Simulation summary

According to HSE06, the (100) surface of IrCo2Pt (space group P4/nmm) (3.7 Å film) (remark: doubtful: the result may owe much to the strain of another method's geometry) has a magnetic moment per atom of 1.40 μB/atom. At the HSE06 level, the (0 1 0) surface of MnAg3F7 (space group #8) (d_slab = 3.5 Å) shows a magnetic moment per atom of 0.27 μB/atom. According to GGA-PBEsol, the (10-10) surface of InPtU (space group #189) (d_slab = 6.3 Å) has a magnetic moment per atom of 0.93 μB/atom. At the LDA level, AgAu2Mn (space group #119) shows a magnetic moment per atom of 1.05 μB/atom. At the mBEEF level, the (0001) surface of CrRh3 (space group P63/mmc) (4.2 Å film) (remark: doubtful) shows a magnetic moment per atom of 0.36 μB/atom. At the optPBE-vdW level, the (1 0 0) surface of plutonium oxybromide (space group #129) (d_slab = 6.1 Å) shows a magnetic moment per atom of 1.67 μB/atom. At the OFR2 level, Mn3Cr2Fe3Co3Si5 (space group R3m) (remark: doubtful) shows a magnetic moment per atom of 0.50 μB/atom. At the r²SCAN level, SrRhF6 (space group R-3m) shows a magnetic moment per atom of 0.12 μB/atom. At the r²SCAN level, a (0001) film of CoNi3Cu2 (about 12 Å thick, with Pd for the outermost Ni) shows a magnetic moment per atom of 0.49 μB/atom. At the r2SCAN+rVV10 level, CrBaS2 (space group #129) shows a magnetic moment per atom of 1.00 μB/atom. At the HISS level, the (11-20) surface of BiCoTlCl6 (space group #149) (d_slab = 13.4 Å) shows a magnetic moment per atom of 0.33 μB/atom. At the r2SCAN+D3(BJ) level, a nanosheet of NiMg2Br6 (space group #12) (1L) shows a magnetic moment per atom of 0.22 μB/atom. At the r2SCAN+D3(BJ) level, a nanosheet of VMgI4 (space group #10) (1L) shows a magnetic moment per atom of 0.50 μB/atom. According to LDA, the (1 0 1) surface of Au3TiMg2 (space group #123) (d_slab = 6.0 Å) has a magnetic moment per atom of 0.15 μB/atom. At the r2SCAN+rVV10 level, the (11-20) surface of InAgAu2Co (space group #156) (d_slab = 8.7 Å) shows a magnetic moment per atom of 0.40 μB/atom. At the r2SCAN+rVV10 level, NiFeSe4 (space group #12) shows a magnetic moment per atom of 0.26 μB/atom. According to GGA-PBEsol, the (110) surface of Fe8Ni (space group I4/mmm) (11.9 Å film) has a magnetic moment per atom of 2.28 μB/atom. According to HSE06, Ba2VO4 (space group Fmmm) has a magnetic moment per atom of 0.14 μB/atom. According to r²SCAN, Cs2IrCl4I2 (space group I4/mmm) has a magnetic moment per atom of 0.11 μB/atom. At the r²SCAN level, BaV2MoO8 (space group C2/m) shows a magnetic moment per atom of 0.17 μB/atom. According to GGA-PBEsol, L21 SnCo2Ti has a magnetic moment per atom of 0.50 μB/atom. Measurements on it find a saturation moment per atom of 0.482 μB (at 4.2 or 5 K). According to LDA, a film, in (11-20) orientation, of AlCu2Co (slab thickness of about 8 Å) has a magnetic moment per atom of 0.23 μB/atom. According to LDA, the (11-20) surface of CrKSeTe (space group #160) (d_slab = 7.9 Å) has a magnetic moment per atom of 0.75 μB/atom. According to mTASK, the (100) surface of UCuBi2 (space group P4/nmm) (4.5 Å film) (remark: not the ground state) has a magnetic moment per atom of 0.75 μB/atom.